* tetragonal ordered Sn0.125Ge0.25Si0.625 (P-42m, #111): PBEsol V/N 22 A^3/atom
* tetragonal RbIF (I4/mmm, #139): PBEsol lowest ω_opt(Γ) (< 0 if imaginary) 38.72 cm⁻¹
* ScRhZn2Cd2 (Imm2): mBEEF V/N 17 A^3/atom
* monoclinic ordered MoSe0.5Te1.5 (Pm, #6), [100] axis strained uniaxially by +1.5%: LDA density of states N(E) averaged over approximately EF ± 0.2 eV 0.396 states/eV per atom, strain energy per atom 1.785 meV per atom, uniaxial stress σ (positive in tension) 1.637 GPa